Q: What does HSE06 (partly with r2SCAN force constants) + T-matrix give for Sb on C's site in 3C-SiC [F-43m] (charge +1) (remark: not checked against measurements; the defect's scattering is probably a little low; a charged defect's resonance can depend on the cell's size)?
A: The lowest resonant phonon-scattering frequency (sharp or broad, from the scattering phase shifts) is 4.1 THz.

Q: What does r2SCAN give for GaAlAs2 in the P-4m2 structure with 6.25% substitution of Ga by Be (6.8×10²⁰ cm⁻³) (neutral dopants arranged periodically in an ordered alloy, fixed undoped r2SCAN cell, without spin-orbit interaction) (remark: the same calculation in HSE06 missed its lab check)?
A: The calculated change in the band gap (undoped host with as many holes in jellium) is 0.013 eV, the rise of the absorption edge (undoped host with as many holes in jellium) is 0.275 eV, the optical effective mass (undoped host with as many holes in jellium) is 0.486 m_e and the unscreened plasma energy (undoped host with as many holes in jellium) is 1.39 eV.

Task: estimate the r2SCAN on HSE06 geometries result for Hf-site Si paired with Hf-site Si in polar orthorhombic HfO2 [Pca2_1, orthorhombic] (charge -1, spin 1/2, about C1 symmetry, nucleus: O with 2 Si at 1.69 to 1.81 Å and 1 Hf at 2.53 Å, 1.69 Å from the atom with the most spin) (remark: this charge is never the stable one; the electron may be partly the host's own; the sign means little, as η is near 1).
Answer: quadrupole coupling eQVzz/h of ¹⁷O -4.95 MHz

Task: estimate the RPBE//rev-vdW-DF2 result for RuOF4 adsorbed on Ru(0001) precovered with 11.8 Si per nm² (1.02 nm² cell) (remark: the same calculation in rev-vdW-DF2 missed its lab check on clean surfaces; the surface itself rearranges; an adsorbed state may be short-lived; it may split as it lands; the layer has a lower arrangement that the search missed).
Answer: adsorption energy (negative if bound) -5.79 eV and change in adsorption energy from the clean surface (positive if weaker) -2.81 eV

Q: What does PBEsol on rescaled r2SCAN geometries give for the bound Ar–vacancy pair, with the vacancy on the Al site, in AlOs [Pm-3m, cubic] (Ar with 7 Al and 4 Os neighbours, one Os moved onto an Al site, vacancy formation included, Ar from Ar gas, removed Al referenced to the pure element) (remark: not checked against measurements)?
A: The solution energy (without zero-point energy) is 8.86 eV and the solution energy (with zero-point energy from r2SCAN) is 8.90 eV.

Task: estimate the HSE06 result for C on O's site next to a vacancy of O in α-Al2O3 [R-3c] (net spin 1 μB at charge -1 and 0 μB at charge -2, in a metastable form at charge -2) (remark: such energies were too low in their lab check).
Answer: vertical emission energy if radiative (electron capture at charge -1) 1.27 eV, vertical photoionization energy (electron release from charge -2) 3.91 eV, vertical emission energy if radiative (hole capture at charge -2) 4.20 eV and vertical photoionization energy (hole release from charge -1) 6.84 eV

Task: estimate the result of a mean-field microkinetic model on optB88-vdW//rev-vdW-DF2 (worse than guessing on published processes) for thermal ALD of CoSi2 on Co/Si-terminated CoSi2(110) from Co(EtCp)2, then SiH3CH3 (doses: 10 Pa for 2 s then 100 Pa for 10 s, with 5 s purges) (remark: this model missed its lab check; growth from the precursor alone may be false; the model has no sink for the precursor's carbon, so any that stays limits growth; no growth of CoSi2, with solid SiC favoured; that may be false, as this functional puts deposition too far uphill).
Answer: net Co growth per cycle (300 °C) 0.00 atoms/nm², net Si growth per cycle (300 °C) 0.00 atoms/nm², net Co growth per cycle (400 °C) 0.00 atoms/nm² and net Si growth per cycle (400 °C) 0.00 atoms/nm²

Task: estimate the LAK on r2SCAN geometries result for an O atom (bonded to 4 In; 2.85 Å from the defect) at an O vacancy holding one H (charge +1; as H on metal; the missing O was bonded to 3 In and 1 Ga; nearest metals In at 2.0 Å, In at 2.4 Å, Ga at 2.5 Å, In at 2.6 Å and In at 2.8 Å) in In-Ga-O in the amorphous phase (In:Ga at. ratio 3:1) (remark: such values missed their lab check; a learned potential made the glass; includes a lasting rearrangement of the glass).
Answer: quadrupole coupling C_Q of ¹⁷O 3.39 MHz

Task: estimate the HISS result for near-interface V_O, SiO2 on Si-strained Si0.75Ge0.25(001) (2.0 Å into the amorphous SiO2 from interface 1, total charge +1, reaction: among the atoms of Si-H-Si, a step that breaks Si-H and forms Si-Si and O-H) (remark: one path at one site in one model; a more direct path may be much lower; the products have a lower arrangement; not checked against measurements).
Answer: reverse barrier 1.89 eV

Task: estimate the RPBE//rev-vdW-DF2 result for CH3CH2OH* dissociation to CH2CH2OH* and H* on the PhEt-covered Mo(110) surface (1.7 PhEt/nm²) (1.75 nm² cell, PhEt: ethylbenzene) (remark: the search may have missed a lower arrangement of the layer; the clean surface's cell may differ in width).
Answer: energy of the transition state less that on the clean surface, both relative to the gas 0.40 eV

Task: estimate the r2SCAN+rVV10 result for the reaction N-H* + AlHMe2 → N-AlMe2* + H2 (first ligand exchange) on AlN(10-10) surface with every top-layer Al capped by one NH2 and every top-layer N capped by one H (surface cell area 0.93 nm²) (remark: this method missed its lab check on barriers).
Answer: activation barrier (from the adsorbed state) 0.83 eV, transition-state energy (relative to the separated reactants) -0.90 eV and reverse barrier (from an intermediate) 0.18 eV

Q: What does LAK on r2SCAN geometries give for a Ga atom (bonded to 4 O; to 5 O without the defect; 2.58 Å from the defect) at interstitial H (charge -1; as H on metal; nearest metals Ga at 1.5 Å, Ga at 2.6 Å, Ga at 2.7 Å, In at 2.8 Å and Ga at 3.1 Å) in In-Ga-O in the amorphous phase (In:Ga at. ratio 1:5) (remark: such values missed their lab check; a learned potential made the glass; usually not the lowest form at this charge; includes a lasting rearrangement of the glass)?
A: The quadrupole coupling C_Q of ⁷¹Ga is -14.4 MHz.